Simulation summary

crystal  symmetry  functional  result
Pt  Fm-3m  optB88-vdW  average DOS within approximately ±0.4 eV of the Fermi level 1.478 states/eV per atom
AlH3  R-3c  PBEsol  G_VRH 47.83 GPa; Young's modulus E in the Hill approximation 101.5 GPa; C11 88.47 GPa; C12 -8.77 GPa; C13 19.79 GPa